Simulation summary

| Crystal | Space group | Case | Theory | Result | measured |
|---|---|---|---|---|---|
| rock-salt PbSe | Fm-3m | -2.4% biaxial strain in the (001) plane, other dimensions held | PET-MAD-S 1.6 (machine-learned potential) | lowest q = 0 optical phonon frequency ν_opt (minus sign if imaginary) 53.16 cm^-1 | - |
| NbMo3 | P4/mmm | - | PET-MAD-S 1.6 (machine-learned potential) | lowest q = 0 optical phonon frequency ν_opt (minus sign if imaginary) 135.1 cm^-1 | - |
| fluorite-type PtSn₂ | - | +1.5% uniaxial deformation along [111] | r²SCAN | density of states within about 0.2 eV of the Fermi energy 0.318 states/eV per atom; mean Fermi velocity ⟨vF⟩ 9.258 10⁵ m/s; orientationally averaged unscreened plasma frequency 5.886 eV; basal-plane Drude plasma energy ħω_p 5.848 eV; ħω_p,c 5.961 eV; ρ × λ (directional average) 14.56 10⁻¹⁶ Ω m² | - |
| Ti | P6/mmm | - | r²SCAN | ρab (phonon-limited, 300 K) 58.00 μΩ·cm; phonon-limited resistivity along the c axis at room temperature 54.88 μΩ·cm; λ 0.369; conduction-electron mean free path at room temperature 3.791 nm | Ti (P63/mmc): electron–phonon coupling constant = 0.38 (empirical, from tunnelling, Tc and specific heat); Ti (hexagonal, P63/mmc): resistivity = 48 μΩ cm (single crystal, along c, 298 K); Ti (α, hexagonal close-packed, P63/mmc): resistivity = 45.35 μΩ cm (single crystal, in the basal plane, 298 K) |